Simulation summary

crystal  space group  system  functional  remark  defect concentration for a 10% reduction in lattice thermal conductivity at room temperature [per cm³]  defect concentration for a 50% reduction in lattice thermal conductivity at room temperature [per cm³]
3C-carborundum  F-43m, no. 216  Na dopant on a C site (Na_C), charge +2, 1 unpaired electron, Na relaxed off the site, no free-carrier scattering  PBEsol (partly with r²SCAN force constants) + T-matrix and Boltzmann transport  the same calculation in r2SCAN missed its lab check on dopants that give free carriers; the defect's scattering is probably a little low; leaves out scattering by the defect's spin or reorientation; from a small supercell, whose images affect the defect strongly; rough, as an atom is too loosely held to be harmonic  2.3e+18  3.7e+19